Calculated properties

## Ge1 Hf1 O8 Ti2 in Imm2
LAK results
calculated minimum direct band gap: 2.186 eV